amorphous SiO$_{2}$ film surface with an areal OH density of 4.1/nm², reaction [C8H17O3P]H* + HfCp(NMe2)3 → [C8H17O3P]Hf(C5H5)(NMe2)2* + HNMe2 (HfCp(NMe2)3 = (cyclopentadienyl)tris(dimethylamido)hafnium) at a full inhibitor layer of octylphosphonic acid (bound by OctPO3H2 + OH* → PC8H18O3* + H2O; 4.1 per nm²), 1.45 nm² cell, gas at 10 Pa
functional: transition-state theory on HSE06-D3(BJ)//r2SCAN+rVV10
remark: not checked against measurements; from a constrained structure, not a true saddle; one patch of a glass that a learned potential made; the slab has a lower form; with estimated vibrations
Arrhenius activation energy of the surface reaction starting from the adsorbed state at 250 °C: 5.05 eV
log10 of the surface reaction rate constant relative to the adsorbed state, k in s⁻¹, T = 250 °C: -38.4
base-10 logarithm of the reactive sticking coefficient, 250 °C: -52.1

amorphous HfO$_{2}$ film surface with an areal OH density of 6.7/nm², reaction O-H* + Hf(NMe2)4 → O-Hf(NMe2)3* + HNMe2 (Hf(NMe2)4 = tetrakis(dimethylamido)hafnium) at a full inhibitor layer of pyrrole (bound by pyrrole + OH* → C4H4N* + H2O; 3.3 per nm²), less one molecule per cell,, 1.19 nm² cell, gas at 10 Pa
functional: transition-state theory on optB88-vdW//r2SCAN+rVV10
remark: not checked against measurements; one patch of a glass that a learned potential made; the top may be a constrained point on the way into the layer; with estimated vibrations
Arrhenius activation energy of the surface reaction starting from the adsorbed state at 250 °C: 0.26 eV
log10 of the surface reaction rate constant relative to the adsorbed state, k in s⁻¹, T = 250 °C: 6.4
log10 k$_{r}$ (reverse reaction, k$_{r}$ in s⁻¹) at 250 °C: 1.6
base-10 logarithm of the reactive sticking coefficient, 250 °C: -0.4

TiN(100) (clean surface), reaction [C8H17S]* + MoO2Cl2 → Cl* + [C8H17S]MoO2Cl* at a full inhibitor layer of 1-octanethiol (bound by OctSH → C8H17S* + ½ H2; 5.6 per nm²), less one molecule per cell,, 1.78 nm² cell, gas at 10 Pa
functional: transition-state theory on r2SCAN+rVV10
remark: not checked against measurements; from a constrained structure, not a true saddle; the reference layer relaxed to a lower form; the top may be a constrained point on the way into the layer; the top of the way in, as none of the reaction's own was located; with estimated vibrations
Arrhenius activation energy of the surface reaction starting from the adsorbed state at 400 °C: 0.43 eV
base-10 logarithm of the Arrhenius A factor for reaction from the adsorbed precursor state in s⁻¹ at 400 °C: 12.2
log10 of the surface reaction rate constant relative to the adsorbed state, k in s⁻¹, T = 400 °C: 8.9
base-10 logarithm of the reactive sticking coefficient, 400 °C: -5.3